Calculated properties

DFT-r2SCAN gives Ca3Al2As4 [C2/c] a formation energy of -1.15 eV per atom. DFT-r2SCAN predicts that La3Ta2P2N4 [I4/mmm] has a formation energy of -1.55 eV per atom. DFT-r2SCAN gives Rb2Y2B2TeO10 [P21/c] a formation energy of -2.61 eV per atom. optB86b-vdW gives TbGaI [P-3m1] a formation energy of -1.08 eV per atom. DFT-PBEsol predicts that ScSnO [P4/nmm] has a formation energy of -2.13 eV per atom. r2SCAN+rVV10 predicts that AgHg2AlTe4 [I-42m] has a formation energy of -0.28 eV per atom. DFT-r2SCAN predicts that Ta16GaC8As7 [P-6m2] has a formation energy of -0.65 eV per atom. DFT-r2SCAN gives La2IrO6 [P21/c] a formation energy of -2.48 eV per atom. DFT-r2SCAN gives Y2In [Pnma] a formation energy of -0.49 eV per atom. DFT-r2SCAN gives Mn2Al5 [P63/mmc] a formation energy of -0.23 eV per atom. DFT-r2SCAN gives cobalt orthosilicate [Pnma] a formation energy of -1.93 eV per atom. Experimentally, it has a formation enthalpy of -1398.7 kJ/mol (orthorhombic, 298 K). DFT-r2SCAN predicts that LaCo2Ge2 [I4/mmm] has a formation energy of -0.54 eV per atom. DFT-r2SCAN predicts that Cu72AuSi23 [P-6m2] has a formation energy of -0.05 eV per atom. r2SCAN+U+rVV10 gives orthorhombic calcium titanate [Pnma] a formation energy of -3.47 eV per atom. Experimentally, it has a formation enthalpy of -1660.6 kJ/mol, or -3.4422 eV/atom (298 K). DFT-r2SCAN gives La2GeH2 [I4/mmm] a formation energy of -0.81 eV per atom. DFT-r2SCAN predicts that Cu2SiO3 [P212121] has a formation energy of -1.60 eV per atom.